ThMn12-type LaFe₁₂
functional: DFT-r2SCAN
density ρ: 7.56 g/cc
energy above the convex hull of competing phases: 83 meV/atom
atomisation energy per atom: 4.53 eV atom⁻¹
total density of states (TDOS) at EF: 0.65 per eV per atom

MnPtReO7 (C2/m)
functional: DFT-r2SCAN
density ρ: 7.35 g/cc
energy above the convex hull of competing phases: 100 meV/atom
atomisation energy per atom: 5.04 eV atom⁻¹

KCl₂ (No. 139)
functional: r2SCAN+rVV10
density ρ: 2.00 g/cc
energy above the convex hull of competing phases: 33 meV/atom
atomisation energy per atom: 2.77 eV atom⁻¹

PbGeTe2 (Cm)
functional: r2SCAN+rVV10
density ρ: 7.25 g/cc
energy above the convex hull of competing phases: 43 meV/atom
atomisation energy per atom: 3.28 eV atom⁻¹

pyrochlore Lu₂V₂O₇
functional: r2SCAN+U
density ρ: 7.71 g/cc

CoB₂O₃F₂ (No. 8)
functional: r2SCAN+U+rVV10
density ρ: 3.58 g/cc
energy above the convex hull of competing phases: 11 meV/atom

Heusler YAg₂In
functional: DFT-PBE
density ρ: 8.09 g/cc
energy above the convex hull of competing phases: -35 meV/atom
atomisation energy per atom: 3.28 eV atom⁻¹
total density of states (TDOS) at EF: 0.37 per eV per atom

NaEu₂Cu₂P₃ (No. 166)
functional: DFT-PBE
density ρ: 5.52 g/cc
energy above the convex hull of competing phases: 23 meV/atom
atomisation energy per atom: 3.58 eV atom⁻¹
total density of states (TDOS) at EF: 0.98 per eV per atom